Computed values

We ran DFT (r2SCAN) on Y₃GaO₆ (No. 148) (NM calculation) and found that its bulk modulus B_0 is 159 GPa.

When Ra₈In₈O₁₉ (No. 8) is calculated with DFT (r2SCAN), the cell volume per atom is 18.1 A^3/atom.

We ran DFT-PBEsol on a (101)-oriented surface of SmCuSb₂ (No. 129) and found that its E_surf is 0.90 J m⁻².

When Mn2CrSbO6 (R3) (double counting: following, bands: pbesol, kelvin: 600, wavelength: 633) is calculated with PBEsol+DMFT at 600 K with no U on the anions, paramagnetic, at long wavelengths, the long-wavelength index of refraction from dynamical mean-field theory is 2.166.